DFT results

Compound & Symmetry & Method & Remark & Result \\
\hline
baddeleyite-type NbON & - & r2SCAN, of the electrons alone, at long wavelengths & - & real part of the refractive index 3.067; birefringence Δn 0.317 \\
Ca2CuAlC2 & Ibam & r2SCAN+rVV10 & without LO-TO splitting & maximum zone-center phonon frequency (no LO-TO splitting) 524 cm^-1 \\